DFT results

We ran DFT (PBEsol) on Se5SiY5 in C2/m, #12 and found that its density of states within about 0.4 eV of the Fermi level is 0.202 states/eV per atom.

We ran TM on the Sc_{Ir} defect in B2 AlIr (x_Sc = 12.5%) and found that its density of states within about 0.4 eV of the Fermi level is 0.438 states/eV per atom.

We ran DFT (r2SCAN) on Ga substituting for Sn (site 4 of 6) in Pd6NiAu2Sn6 in P3m1 (1 in 18) and found that its density of states within about 0.4 eV of the Fermi level is 0.382 states/eV per atom.

When MgY2Zn4 in C2/m, #12 is calculated with GAM, the density of states within about 0.4 eV of the Fermi level is 0.593 states/eV per atom.

When NbPt6Sn in P4/mmm, #123 is calculated with DFT (PBEsol), the density of states within about 0.4 eV of the Fermi level is 0.616 states/eV per atom.

We ran DFT-LDA on CsCl-type RuV and found that its density of states within about 0.4 eV of the Fermi level is 1.672 states/eV per atom.

When the Sb_{Ta} defect in 2H-Se2Ta (substituted fraction x = 1/8) is calculated with mBEEF (remark: doubtful: the cells may differ in a second way, such as a distortion that only some of them made, so their differences needn't come from the stated change), the density of states within about 0.4 eV of the Fermi level is 0.535 states/eV per atom.

We ran rev-vdW-DF2 on TiCr3Te8 in R-3m and found that its density of states within about 0.4 eV of the Fermi level is 0.517 states/eV per atom and its largest spin moment on one atom is 2.636 μB.

When a neutral Co vacancy (9-fold site) in Sc3Co2In4 in P-6 (27-atom cell) is calculated with hybrid DFT (HSE06), the density of states within about 0.4 eV of the Fermi level is 0.303 states/eV per atom, the spin polarisation near the Fermi level is 1.73 %, the net spin moment of the cell is 1.563 μB and the largest spin moment on one atom is 1.380 μB.

When B3Nb2V2 in C2/m, #12 is calculated with hybrid DFT (HSE06), the density of states within about 0.4 eV of the Fermi level is 0.283 states/eV per atom.

When Cu3S8Ti3 in R-3m, #166 is calculated with TASK, the density of states within about 0.4 eV of the Fermi level is 0.338 states/eV per atom.

When the Pb_{Ag} defect in Ag4LaMg8 in I4/mmm, #139 (x_Pb = 25%) is calculated with r²SCAN+rVV10, the density of states within about 0.4 eV of the Fermi level is 0.391 states/eV per atom.

When Ga substituting for Mn in YCuMnTe3 in Cmcm (1 in 6) is calculated with rVV10, the density of states within about 0.4 eV of the Fermi level is 0.301 states/eV per atom, the spin polarisation near the Fermi level is 19.89 %, the net spin moment of the cell is 23.57 μB and the largest spin moment on one atom is 4.093 μB.

We ran OFR2 on Al4Ti5Zn in P4/mmm, #123 and found that its density of states within about 0.4 eV of the Fermi level is 0.874 states/eV per atom.

When Hg3Sr in P6_3/mmc, #194 is calculated with DFT (PBEsol), the density of states within about 0.4 eV of the Fermi level is 0.470 states/eV per atom.

We ran BEEF-vdW on Cu9In2Sc in C2/m, #12 and found that its density of states within about 0.4 eV of the Fermi level is 0.479 states/eV per atom.